Calculated properties

HLE17 predicts that 2H-WTe2 in P63/mmc (+0.75% uniaxial strain along [11-20]) (remark: doubtful) has an onset of the high-absorption region (α ≥ 10/μm) of 1.235 eV. HISS predicts that Ag3P (silver phosphide) in No. 221 has a theoretical Eg of 2.10 eV. DFT-PBEsol predicts that Fe4IrAl5 in No. 123 has a density of states within about 0.2 eV of the Fermi energy of 0.897 states/eV per atom, a spin polarization near the Fermi level of -68.41 % and a largest atomic spin magnetic moment of 0.762 μ_B. SCAN0 gives Li2SrAsP in No. 107 a volume per atom of 19.2 Å³ per atom. DFT-PBEsol predicts that AuCd2InSe4 in No. 121 has a crystal density of 6.390 g/cm^3, an average distance from each atom to its closest neighbor of 2.602 Å, a lattice constant a of 6.066 Å, a c-axis length of 12.04 Å and an average nearest-neighbor distance at the 4-coordinate Au site of 2.584 Å. DFT (r2SCAN) predicts that CdZn2SeTe2 in No. 156 (+1.5% strain along [11-20], no Poisson relaxation) has a theoretical Eg of 0.57 eV. mBJ predicts that WAlO4 in C2/m has an onset of the high-absorption region (α ≥ 10/μm) of 3.603 eV, a spectral reflectance at 589 nm of 17.48 %, a refractive index at 589 nm of 2.436, an imaginary part of the refractive index at 589 nm of 0.046, a refractive index at 193 nm of 1.635 and an imaginary part of the refractive index at 193 nm of 0.714. hybrid DFT (HSE06) gives Ca2Ga2O5 in No. 46 (-1.2% axial strain in the [010] direction) a theoretical min. direct gap of 4.039 eV and a median optical transition energy of 10.95 eV. DFT (r2SCAN) predicts that α-tantalum (ε_biax = -0.5% in the (111) plane) has a lattice constant a of 3.299 Å, a crystal density of 16.73 g/cm^3, an average distance from each atom to its closest neighbor of 2.851 Å, a minimum first-shell coordination distance d_min of Ta of 2.851 Å, a maximum first-shell bond length around tantalum of 2.877 Å and a strain along the (111) plane normal of 0.520 %. When unstrained Ta (Im-3m) is measured, the density is 16600 kg/m³ (at STP). When unstrained Ta (bcc, Im-3m) is measured, a = 3.3 Å (298 K). MACE-MPA-0 (machine-learned potential) predicts that Hf5Zn3 in No. 123 has a volume per atom of 19.3 Å³ per atom. vdW-DF-cx predicts that C4H9Cl2F3O3PSeSb in No. 14 (with the lattice vectors of C4H9Cl2F3O3PSSb) has a hole effective mass (harmonic mean over directions) of 3.252 mₑ. MACE-MPA-0 (machine-learned potential) predicts that SrCaPd2CuGe3 in No. 1 (+1% axial strain in the [001] direction) has a volume per atom of 20.8 Å³ per atom. DFT-PBEsol gives NiPd2Co in No. 139 a frequency of the lowest Γ-point optical mode (negative values denote imaginary frequencies) of 140.8 cm-1. hybrid DFT (HSE06) gives InGa4AlSb6 in No. 25 a theoretical Eg of 0.85 eV. DFT (r2SCAN) gives MnCoZn6 in No. 225 (remark: doubtful) a crystal density of 7.915 g/cm^3. DFT-PBEsol predicts that MnFeCo3Ni3 in Cccm (+2% biaxial strain in the (001) plane) has a magnetic moment of 1.42 Bohr magnetons per atom. DFT (LDA) gives NaBaP in F-43m a frequency of the lowest Γ-point optical mode (negative values denote imaginary frequencies) of 145.5 cm-1. HSE12s gives Ir3Si2 in No. 164 (ε_biax = +1% in the (0001) plane) a theoretical Eg of 0.00 eV. TM gives RbNdS2 in No. 166 (applied [0001]–[11-20] shear of +1.5%) a magnetic moment of 0.75 Bohr magnetons per atom. OFR2 gives InAuSb in F-43m a formation energy from the elements of -0.07 eV per atom. mBEEF gives Sn4S3Te in No. 38 (+1.6% biaxial strain parallel to (100), zero out-of-plane strain) a strain energy of 2.682 meV per atom and a mean in-plane stress σ∥ (positive = tensile) of 1.021 GPa. DFT-PBEsol gives MgAlAsSe in R3m (remark: without LO-TO splitting) a highest-frequency Γ mode without LO–TO splitting of 340 cm-1. hybrid DFT (HSE06) predicts that LiAgSO4 in No. 82 has a theoretical Eg of 4.58 eV. DFT (r2SCAN) predicts that Hf5TiRh8In2 in No. 10 (ε_biax = +2.4% in the (100) plane) has a maximum first-shell bond length around indium of 3.300 Å and a strain along the (100) plane normal of -2.025 %.